Simulation summary

AuBe2 (space group P63/mmc)
functional: r2SCAN meta-GGA
shear modulus: 76 GPa
Young's modulus: 197 GPa

ZnGaAsS (space group R3m), temperature: 300
functional: r²SCAN+rVV10
lattice contribution to the c-axis thermal conductivity at 300 K from Boltzmann transport theory at the r2SCAN level: 18.80 W m-1 K-1

Bi2WO6 (space group Aea2)
functional: HSE06 hybrid DFT
calculated minimum direct band gap: 3.55 eV
calculated density: 9.12 g/cm^3
energy above the lowest-energy combination of other phases: -37 meV per atom
measured: Bi2WO6 (Pca21): density = 9.5 g/cm³

tetragonal Pd₂AgHg (space group No. 123)
functional: r2SCAN meta-GGA
average volume per atom: 17 Å3/atom

Li2O2 (space group P-6m2)
functional: r2SCAN meta-GGA
formation energy from the elements: -1.5 eV/atom
measured: Li2O2 (P63/mmc): formation enthalpy = -634.3 kJ/mol (298.15 K)

hexagonal SrAu₄Zn (space group No. 187), (101̄1) facet
functional: r2SCAN meta-GGA
surface energy: 0.8 J m⁻²

Cr4Al (space group R-3m), temperature: 300
functional: Boltzmann equation in the hybrid HSE06
remark: without scattering by spins
direction-averaged lattice thermal conductivity κ_lat at 300 K from the HSE06 phonon BTE: 40.47 W m-1 K-1
HSE06-BTE phonon thermal conductivity at 300 K, minimised over all directions: 39.87 W m-1 K-1
max-to-min anisotropy ratio of the phonon thermal conductivity at 300 K from HSE06 BTE calculations: 1.02

tetragonal GaSn₂Br₅ (space group No. 140), (102) facet
functional: r²SCAN+rVV10
surface energy: 0.2 J m⁻²